Simulation summary

Crystal & Symmetry & System & Method & Remark & Result \\
\hline
W3VSi2C6 & P3m1 & - & PBEsol & without LO-TO splitting & top zone-centre optical mode 769 cm-1 \\
V2TaSn & Cmcm & -2.25% biaxial strain in the (001) plane, other dimensions held & PET-OMat-S (machine-learned potential) & - & softest optical mode frequency at q = 0 (negative if unstable) 91.36 cm-1 \\
ZrAu4 & I4/m & - & r2SCAN & without LO-TO splitting & top zone-centre optical mode 171 cm-1 \\
LaMnAsO6 & P312 & - & r²SCAN+rVV10 & - & electron band mass 1.21 m0 \\
Sm6IrO12 & R-3 & - & r2SCAN & doubtful: the cell isn't fully relaxed & electron band mass 2.86 m0 \\
cubic Ni4N & - & (001)-plane biaxial strain: +1.2% & MS-B86bl & - & volume per atom 10.3 Å³/atom \\
Hg2Zn3S4Se & I-4m2 & - & PBEsol & - & electron band mass 0.06 m0 \\
LaHBrI & R3m & - & rVV10 & - & C13 10.45 GPa; C33 33.06 GPa; C44 7.75 GPa; Poisson's ratio νH in the Hill approximation 0.259 \\